Simulation summary

Formula & Space group & Case & Functional & Remark & Result \\
\hline
bare Si0.5Ge0.5(100), with buckled dimers (p(2×2)) & - & O atom (bonded to H and C, and to Si of the surface) of intact adsorbed EtOH, coverage 0.82 per nm² & HSE06 ΔSCF on r2SCAN+rVV10 geometries & not checked against measurements; one random arrangement of the alloy & O 1s core-level binding-energy shift from O bonded to H and C in ethanol vapor 0.80 eV \\
non-crystalline In-Zn oxide of metal composition In:Zn = 5:1 & - & O atom (neighbours In at 2.10 Å (which has 5 O), In at 2.22 Å (6 O), In at 2.28 Å (6 O), In at 2.31 Å (5 O); 2.45 Å from the defect) at an O vacancy holding one H (charge +1; as H on metal; the missing O was bonded to 3 In and 1 Zn; nearest metals In at 1.8 Å, In at 2.0 Å, Zn at 2.2 Å, In at 2.4 Å and In at 3.4 Å) & LAK ΔSCF on r2SCAN geometries & not checked against measurements; a learned potential made the glass; includes a lasting rearrangement of the glass; without the cell's charged background, about 0.2 eV higher per unit of positive charge & E$_B$(O 1s) − ⟨E$_B$(O 1s, defect-free film)⟩ 0.02 eV \\
amorphous Ga-Zn oxide (Ga:Zn = 1:2) & - & O atom (neighbours Zn at 1.92 Å (which has 4 O), Zn at 1.93 Å (4 O), Zn at 2.02 Å (3 O), Zn at 2.06 Å (5 O); 3.53 Å from the defect) at an O vacancy (charge 0; the missing O was bonded to 1 Ga and 3 Zn; nearest metals Zn at 1.7 Å, Zn at 1.8 Å, Zn at 1.9 Å, Ga at 3.0 Å and Zn at 3.2 Å) & r2SCAN ΔSCF & not checked against measurements; a learned potential made the glass; includes a lasting rearrangement of the glass & E$_B$(O 1s) − ⟨E$_B$(O 1s, defect-free film)⟩ -0.75 eV \\
amorphous indium gallium zinc oxide with an atomic ratio of In:Ga:Zn = 2:3:1 & - & hydroxyl's O at interstitial H (charge +1) & LAK ΔSCF on r2SCAN geometries & a learned potential made the glass; without the cell's charged background, about 0.2 eV higher per unit of positive charge; some sites aren't minima in HSE06; some sites include a lasting rearrangement of the glass & O 1s ⟨ΔE$_b$⟩ over 34 sites (zero at the mean O binding energy of the film without defects) 1.51 eV; O 1s BE shift vs. the defect-free film's O mean (lowest of 34 sites) 1.00 eV; XPS binding-energy shift of O 1s from the oxygen average in the defect-free film (highest value among 34 sites) 2.27 eV; ΔE$_B$(O 1s) relative to the O average in the defect-free film (mean of the 4 sites coordinated to 2 Ga) 1.76 eV; average O 1s BE shift for the 3 sites with 2 In and 1 Zn nearest neighbors (vs. the O mean in the defect-free film) 1.33 eV; ΔE$_B$(O 1s) relative to the O average in the defect-free film (mean of the 6 sites coordinated to 3 In) 1.48 eV \\
underdense amorphous InGaZnO$_4$ of density 5.53 g/cm³ & - & O atom (neighbours Ga at 1.84 Å (which has 4 O), Zn at 2.04 Å (5 O), In at 2.15 Å (5 O), In at 2.50 Å (5 O); 2.38 Å from the defect) at an O vacancy with one H 4.3 Å away (charge +1; as H on metal; the missing O was bonded to 3 Ga and 1 Zn; the metals nearest to the vacant site are Ga at 2.1 Å, Zn at 2.2 Å, Ga at 2.4 Å, Ga at 2.5 Å and Ga at 3.1 Å) & LAK ΔSCF on r2SCAN geometries & not checked against measurements; a learned potential made the glass; the structure isn't a minimum in HSE06; without the cell's charged background, about 0.2 eV higher per unit of positive charge & E$_B$(O 1s) − ⟨E$_B$(O 1s, defect-free film)⟩ 0.38 eV \\
monoclinic HfO$_2$(001) film on an amorphous SiO$_2$ substrate & - & O atom (bonded to 3 Hf at 2.02 to 2.22 Å; 2.2 Å from the defect's centre; 3.1 Å into the monoclinic HfO2 from the interface) at an O vacancy (charge +2; 2.5 Å into the monoclinic HfO2 from the interface) in a stack & r2SCAN ΔSCF on HSE06 geometries & atoms' shifts narrowly missed their lab check; one small model of the interface & O 1s binding energy shift with respect to the same atom without the defect 0.92 eV \\
bare bixbyite Y2O3(111) & - & O atom (bonded to Mo, and to Y of the surface) of intact adsorbed MoO2Cl2, coverage 0.52 per nm² & HSE06 ΔSCF on r2SCAN+rVV10 geometries & not checked against measurements; partly dissociated, with a bond stretched by over 18%; at best metastable, as a reacted form is lower; less sure, as electrons probably drifted into a level that the hole pulls down & O 1s BE shift (reference: O attached to Mo in MoO$_2$Cl$_2$ vapor) -2.47 eV \\
non-crystalline In-Ga oxide of metal composition In:Ga = 1:5 & - & O atom (of a hydroxyl; neighbours Ga at 1.84 Å (which has 4 O), Ga at 1.95 Å (4 O); H at 1.002 Å; 1.0 Å from the defect) at an O vacancy holding two H (charge +2; as one H on metal and a hydroxyl; the missing O was bonded to 3 Ga; nearest metals Ga at 1.8 Å, Ga at 2.1 Å, Ga at 2.1 Å, Ga at 3.1 Å and Ga at 3.6 Å) & r2SCAN ΔSCF & a learned potential made the glass; without the cell's charged background, about 0.2 eV higher per unit of positive charge & E$_B$(O 1s) − ⟨E$_B$(O 1s, defect-free film)⟩ 1.50 eV \\
pristine Ta(110) & - & O atom (bonded to H and C, and to 2 Ta of the surface) of intact adsorbed iPrOH, adsorbed at an areal density of 0.81/nm² & RPBE ΔSCF on r2SCAN+rVV10 geometries & not checked against measurements; at best metastable, as a reacted form is lower & core-level O 1s binding-energy shift (relative to O bonded to H and C in gaseous iPrOH, after adding the adsorbate-free surface's work function) -0.16 eV \\
SiO2 on 4H-SiC(1-100) & - & O atom (bonded to 1 C at 1.56 Å and 2 Si at 1.71 to 1.76 Å; 1.8 Å from the defect's centre; 0.8 Å into the amorphous SiO2 from the interface) at a Si dangling bond (backed by three C) (charge +1; 0.6 Å into the 4H-SiC from the interface) in a stack & HSE06 ΔSCF & atoms' shifts narrowly missed their lab check; one small model of the interface & O 1s binding energy shift with respect to the same atom without the defect 2.50 eV \\
hydroxylated hexagonal La$_2$O$_3$(0001) (10.0 OH/nm²) & - & O atom (in C5H7O2; bonded to C, and to La of the surface) of reacted acetylacetone (enol) (split into C5H7O2 (on La) and H (on O)), adsorbed at an areal density of 0.83/nm² & PBEsol ΔSCF on r2SCAN+rVV10 geometries & its lab check passed, but had no case like this; one of several forms of this termination; the surface is metastable, as it has a lower form; the substrate's O line converged slowly; other products may be lower; a little less sure, as it converged slowly & ΔE$_B$(O 1s) relative to the substrate line 2.79 eV \\
non-crystalline In-Zn oxide of metal composition In:Zn = 1:5 & - & O atom (neighbours Zn at 1.99 Å (which has 5 O), Zn at 2.00 Å (4 O), Zn at 2.01 Å (4 O), Zn at 2.03 Å (4 O)), quenched, defect-free, sample ID 3 & r2SCAN ΔSCF & not checked against measurements; a learned potential made the glass & E$_B$(O 1s) − ⟨E$_B$(O 1s, defect-free film)⟩ 0.15 eV \\
monoclinic HfO$_2$ & P2$_1$/c & nearest-neighbor V$_\text{O}$–Ba$_\text{Hf}$ pair, charge -2, on the O site with 3 Hf at 2.04 to 2.14 Å, atom: O with 2 Hf at 1.94 to 2.04 Å and 1 Ba at 2.39 Å, 2.4 Å from the defect & PBEsol ΔSCF on r2SCAN geometries & such values missed their lab check & O 1s core-level shift relative to the same site in the perfect crystal -1.05 eV; O 1s XPS chemical shift vs. the mean of all oxygen sites in the defect-free crystal -1.29 eV \\
amorphous Al$_2$O$_3$ film on amorphous InGa$_3$Zn$_2$O$_8$ & - & O atom (bonded to 1 H at 0.96 Å, 1 Ga at 1.85 Å and 1 Zn at 2.10 Å; bonded to the added H; 1.9 Å into the amorphous InGa3Zn2O8 from the interface) at a Ga vacancy with added H (charge -2; 1.6 Å into the amorphous InGa3Zn2O8 from the interface) in a stack & HSE06 ΔSCF & atoms' shifts narrowly missed their lab check; one small model of the interface; includes a wider rearrangement of the stack; atoms move off their sites & O 1s binding energy shift with respect to the same atom without the defect 0.85 eV \\
bare (111) surface of cubic bixbyite In$_2$O$_3$ & - & O atom (bonded to Mo) of intact adsorbed MoO2Cl2, adsorbed at an areal density of 0.56/nm² & HSE06 ΔSCF on r2SCAN+rVV10 geometries & not checked against measurements; at best metastable, as a reacted form is lower; less sure, as electrons probably drifted into a level that the hole pulls down & O 1s BE shift (reference: O attached to Mo in MoO$_2$Cl$_2$ vapor) -1.71 eV \\
monoclinic ZrO$_2$ & P2$_1$/c & nearest-neighbor Si$_\text{Zr}$–Ge$_\text{Zr}$ pair, charge -2, atom: O with 1 Si at 1.62 Å and 1 Zr at 2.23 Å, 1.6 Å from the defect & PBEsol ΔSCF on r2SCAN geometries & such values missed their lab check & O 1s core-level shift relative to the same site in the perfect crystal -0.05 eV; O 1s XPS chemical shift vs. the mean of all oxygen sites in the defect-free crystal -0.28 eV \\
amorphous Si3N4 with 4.3 NH2 and 4.3 NH per nm² & - & O atom (in a molecule with no bond to the surface; bonded to H and C; accepting an H bond from N, donating an H bond to N) of intact adsorbed MeOH, coverage 0.86 per nm² & PBEsol ΔSCF on r2SCAN+rVV10 geometries & not checked against measurements; one small patch, and a learned potential made the glass; the surface is metastable, as it has a lower form & chemical shift ΔE$_b$ of the O 1s binding energy relative to O bound to H and C in gaseous methyl alcohol -2.69 eV \\
amorphous HfO$_2$ film on amorphous InGaZnO$_4$ & - & O atom (bonded to 1 Si at 1.66 Å, 1 Ga at 1.89 Å and 1 Zn at 1.99 Å; bonded to the added Si; 4.6 Å into the amorphous InGaZnO4 from the interface) at Si on Ga's site with added H (charge +2; 2.6 Å into the amorphous InGaZnO4 from the interface) in a stack & HSE06 ΔSCF & atoms' shifts narrowly missed their lab check; one small model of the interface; includes a wider rearrangement of the stack & O 1s chemical shift from the average binding energy in the bulk-like region of the amorphous InGaZnO$_4$ in the absence of the defect 1.71 eV \\
non-crystalline Ga-Zn oxide of metal composition Ga:Zn = 2:1 & - & O atom (neighbours Ga at 1.84 Å (which has 4 O), Ga at 1.88 Å (3 O), Zn at 1.94 Å (4 O); 2.94 Å from the defect) at an O vacancy (charge 0; the missing O was bonded to 3 Ga; nearest metals Ga at 1.4 Å, Ga at 1.9 Å, Ga at 2.7 Å, Zn at 3.2 Å and Ga at 3.5 Å) & LAK ΔSCF on r2SCAN geometries & not checked against measurements; a learned potential made the glass & E$_B$(O 1s) − ⟨E$_B$(O 1s, defect-free film)⟩ -0.77 eV \\
HfO$_2$ on SiO$_2$/Si(001) & - & O atom (bonded to 2 Si at 1.60 to 1.75 Å with an angle of 160°; 3.3 Å from the defect's centre; 0.1 Å into the Si from the Si/SiO2 interface at the channel's upper face) at interstitial H (charge -1; 0.9 Å into the Si from the Si/SiO2 interface at the channel's upper face) in a stack & r2SCAN ΔSCF on HSE06 geometries & atoms' shifts narrowly missed their lab check; one small model of the interface; includes this model's interface dipole & ΔE$_B$(O 1s) relative to the average inside the defect-free amorphous SiO$_2$ on the upper channel surface -2.38 eV \\
bare Mo(110) & - & O atom (bonded to C and Ru, and to 2 Mo of the surface) of intact adsorbed Ru(acac)3, coverage 0.65 per nm² & PBEsol ΔSCF on r2SCAN+rVV10 geometries & not checked against measurements; partly dissociated, with a bond stretched by over 18%; at best metastable, as a reacted form is lower & O 1s BE shift from O with 2 bonded H neighbors in H$_2$O vapor (WF of the adsorbate-free surface added) -3.20 eV \\
amorphous indium gallium zinc oxide with an atomic ratio of In:Ga:Zn = 3:1:2 & - & O atom (of a hydroxyl; neighbours Zn at 1.88 Å (which has 4 O), Zn at 1.97 Å (5 O); H at 0.972 Å; 0.97 Å from the defect) at interstitial H (charge +1; as a hydroxyl; nearest metals Zn at 2.3 Å, Zn at 2.5 Å, Zn at 2.8 Å, Ga at 3.1 Å and Zn at 3.1 Å) & LAK ΔSCF on r2SCAN geometries & a learned potential made the glass; without the cell's charged background, about 0.2 eV higher per unit of positive charge & E$_B$(O 1s) − ⟨E$_B$(O 1s, defect-free film)⟩ 1.53 eV \\
amorphous ZrO$_2$ film on amorphous Al$_2$O$_3$ & - & O atom (bonded to 3 Al at 1.78 to 1.95 Å; 2.8 Å from the defect's centre; 2.8 Å into the amorphous Al2O3 from the interface) at an O vacancy (charge 0; 4.2 Å into the amorphous Al2O3 from the interface) in a stack & PBEsol ΔSCF on HSE06 geometries & atoms' shifts narrowly missed their lab check; one small model of the interface & O 1s binding energy shift with respect to the same atom without the defect 0.03 eV; initial-state term of ΔE$_B$(O 1s) relative to the same atom in the defect-free model 0.18 eV; ΔE$_B$^final(O 1s), screening term only, vs. the same atom without the defect -0.15 eV \\
orthorhombic Hf0.5Zr0.5O2 between TiN(111) electrodes with 5.6 more O per nm² & - & O atom (bonded to 1 Si at 1.65 Å, 1 Zr at 2.11 Å and 1 Hf at 2.12 Å; bonded to the added Si; 3.8 Å into the orthorhombic Hf0.5Zr0.5O2 from the electrode's outer plane that the polarization points away from) at Si on Zr's site (3.2 Å into the orthorhombic Hf0.5Zr0.5O2 from the electrode's outer plane that the polarization points away from) in a stack & LAK ΔSCF on r2SCAN geometries & atoms' shifts narrowly missed their lab check; one small model of the interface; the oxide has a head-to-head domain wall & O 1s binding energy shift with respect to the same atom without the defect 1.19 eV \\